We ran ωB97M-V/SMD//B3LYP-D4 on Si–Si bond scission in Si(OH)3-SiH3 (Si cluster model) by aqueous F⁻ in the presence of NH4⁺ (1 M pre-complexed etchant, +3 explicit H2O, associative route) (remark: this method missed its lab check) and found that its Gibbs free energy of association of the separated reactants into the reactant complex at 25 °C is 14.3 kJ/mol, its relative Gibbs energy of TS1 (Si-F formation, 25 °C, separated reactants taken as zero) is 42.0 kJ/mol, its free-energy difference at 25 °C (first intermediate, an adduct, minus separated reactants) is 26.2 kJ/mol, its Gibbs free energy of TS2 (Si–Si bond cleavage) relative to the separated reactants at 25 °C is 51.7 kJ/mol, its G(INT2) − G(separated reactants) at 25 °C (bond broken, new group on the center) is 26.2 kJ/mol and its Gibbs free energy change at 25 °C from the isolated reactants to the third transition state (transfer of hydrogen) is 27.3 kJ/mol.

When an O atom (bonded to 1 Si at 1.67 Å and 1 W at 1.91 Å with an angle of 103°; 2.1 Å into the amorphous SiO2 from the electrode's outer plane) in a stack of W(110)/a-SiO2/W(110) (+1.8 O/nm²) is calculated with PBEsol ΔSCF on r2SCAN geometries (remark: atoms' shifts narrowly missed their lab check; one small model of the interface; the stack has a lower, rebuilt form; the oxide's binding energies are probably too high), the O 1s CEBE (zero at E_F, scale calibrated to one measured line) is 530.28 eV.

When gaseous TiF4(NHMe2) (name: (dimethylamine)tetrafluorotitanium) is calculated with ωB97M-V//ωB97X-D3(BJ), the adiabatic minus vertical energy of the cation (relaxed cation is a loose complex of fragments) is -2.18 eV and the energy of the optimised anion relative to the vertically formed anion is -0.86 eV.

When Ni in an interstitial position in β-MoSi2 is calculated with HSE06, the distance between Ni and its nearest neighbor Si in the 0 charge state is 2.03 angstrom.